r²SCAN+rVV10 predicts that a single Sb adatom on a MoSe2 monolayer has a shortest distance to an Se atom at the most stable adsorption site of 3.50 angstrom, a had at the global-minimum site (zero at the clean surface's outermost atom) of 2.94 angstrom, a Bader charge at the most stable site of 0.09 e and a magnitude of the adatom's Hirshfeld magnetic moment (spin only) at the lowest-energy site of 2.56 μB.